{"formula": "bare Ir(111) slab", "case": "surface Ir atom (bonded to 9 Ir, and to O of the adsorbate; 0.1 Å above the adsorbate-free surface's top heavy atom; one of 4 alike) beside reacted H2O2 (split into H2O (on Ir) and O (on Ir)), coverage 0.98 × 10¹⁴ cm⁻²", "xc": "r2SCAN ΔSCF on r2SCAN+rVV10 geometries", "remark": "other products may be lower", "Ir 4f7/2 core-level binding energy relative to E_F (calibrated against one experimental peak) [eV]": 60.58, "XPS chemical shift of Ir 4f7/2 from the substrate component [eV]": -0.23, "initial-state Ir 4f7/2 chemical shift referenced to the substrate signal [eV]": -0.20, "Ir 4f7/2 core-level shift from the substrate line (final-state part only) [eV]": -0.03}